Computed values

## tantalum (Ta) [#229], H trapped at a vacancy, nearest neighbors of H: 5 Ta
r²SCAN results
minimum H-Ta distance: 1.92 Å
H–vacancy distance (vacancy on the nearest ideal Ta site): 1.46 Å